First-principles data

Q: What does r²SCAN give for NiPd₂Sn₄ (C2/m, #12)?
A: The resistivity times mean free path along worst axis is 20.5 ×10⁻¹⁶ Ω m².

Q: What does r²SCAN give for Ir₃Se₈ (R3̄, #148)?
A: The resistivity times mean free path along worst axis is 97.9 ×10⁻¹⁶ Ω m².

Task: estimate the r²SCAN result for YbPt(CO₃)₂ (P1̄, #2).
Answer: resistivity times mean free path along worst axis 510 ×10⁻¹⁶ Ω m² and spin polarisation of current 100 %

Q: What does r²SCAN give for Ti2TaNi9 (P4/mmm)?
A: The resistivity times mean free path along worst axis is 17.6 ×10⁻¹⁶ Ω m².

Task: estimate the r²SCAN result for Sc2Ti3Ge4 (P21/c).
Answer: resistivity times mean free path along worst axis 26.2 ×10⁻¹⁶ Ω m² and spin polarisation of current 19 %

Q: What does r²SCAN give for RbYbHfF₇ (Cmcm, #63)?
A: The resistivity times mean free path along worst axis is 787 ×10⁻¹⁶ Ω m².

Q: What does r²SCAN give for Co4Ni15Zn (P4/mmm)?
A: The resistivity times mean free path along worst axis is 14.2 ×10⁻¹⁶ Ω m² and the spin polarisation of current is 65 %.

Q: What does r²SCAN give for LaAu₄Zn₆ (P6̄m2, #187)?
A: The resistivity times mean free path along worst axis is 17.1 ×10⁻¹⁶ Ω m².

Task: estimate the r²SCAN result for V2AuAl (P4/mmm).
Answer: resistivity times mean free path along worst axis 27.4 ×10⁻¹⁶ Ω m²

Q: What does r2SCAN+rVV10 give for NiVSe₄ (P2/m, #10)?
A: The resistivity times mean free path along worst axis is 58.6 ×10⁻¹⁶ Ω m² and the spin polarisation of current is 10 %.

Q: What does r²SCAN give for LaMg2Zn (Cmcm)?
A: The resistivity times mean free path along worst axis is 25.0 ×10⁻¹⁶ Ω m².

Q: What does r²SCAN give for Nb₂PtGa (P4/mmm, #123)?
A: The resistivity times mean free path along worst axis is 11.6 ×10⁻¹⁶ Ω m².

Q: What does r²SCAN give for MgPtZn (P-62m)?
A: The resistivity times mean free path along worst axis is 13.3 ×10⁻¹⁶ Ω m².

Q: What does r²SCAN give for MnCo₂Al₃ (P4/mmm, #123)?
A: The resistivity times mean free path along worst axis is 122 ×10⁻¹⁶ Ω m².

Task: estimate the r²SCAN result for CaPdSn₆ (Amm2, #38).
Answer: resistivity times mean free path along worst axis 22.6 ×10⁻¹⁶ Ω m²

Task: estimate the r²SCAN result for PtAuZn₄ (C2/m, #12).
Answer: resistivity times mean free path along worst axis 14.4 ×10⁻¹⁶ Ω m²